LDA predicts that NiAs-type TiAs has a V/N of 17 Å^3/atom.

rVV10 predicts that α-O (at p = 1.5 GPa) has a magnetic moment of 1.0 μB per atom.

GGA-PBEsol predicts that orthorhombic Li2MgBr4 (Cmmm, orthorhombic) (strained +1.5% in shear between [100] and [001]) has a lowest optical phonon frequency at Γ (imaginary shown as negative) of 69.42 1/cm.

HSE gives monoclinic Cu2Ga2Se3S (C2, monoclinic) (at p = 2 GPa) a V/N of 21 Å^3/atom.